First-principles data

Compound	Space group	Case	Method	Fermi velocity averaged over the Fermi surface [10⁵ m/s]	E(ε) − E(0) [meV atom⁻¹]	Applied uniaxial stress (σ > 0 for tension) [GPa]
VNiCu	Imm2, orthorhombic	-1.5% strain applied along the [001] axis	PBEsol	3.611	2.322	-4.381